DFT results

tetragonal titanium tantalum platinum nitride Ti2TaPtN (P4/mmm) by r2SCAN meta-GGA => mean spins with what they induce (Ti) 0.48 μB
tetragonal intermetallic MgZrAu2 (P4/mmm) by r2SCAN meta-GGA => resistivity times mean free path along worst axis 14.2 ×10⁻¹⁶ Ω m², spin polarisation of current 2 %